DFT results

Q: What does r2SCAN+rVV10 give for the band of the Si-O stretch of OH bonded to Hf and Si (one mode per cell) at the reacting site after the step O-HfCl3* + O → O-HfOCl2* + Cl (earlier: HfCl4 binds at O-H and loses Cl as HCl) on OH-terminated α-cristobalite SiO2(101) with 4.9 single Si-OH groups per nm² (in-plane cell area of 1.6 nm²) (remark: not checked against measurements; the product may have lower forms)?
A: The infrared intensity (per cell, field normal to the surface) is 51 km/mol.